| formula | space group | method | result |
|---|---|---|---|
| pyroxene-type BiGaO3 | - | r2SCAN meta-GGA | volumetric mass density 7.77 g/cm3; signed distance to the hull of all other phases (positive above) 16 meV per atom; cohesive energy 4.38 eV/atom |
| rhombohedral MgZr30Sn18Si5 | R-3m, #166 | r2SCAN meta-GGA | volumetric mass density 7.25 g/cm3; signed distance to the hull of all other phases (positive above) 8 meV per atom; cohesive energy 5.44 eV/atom; total DOS at the Fermi energy 0.52 per eV per atom |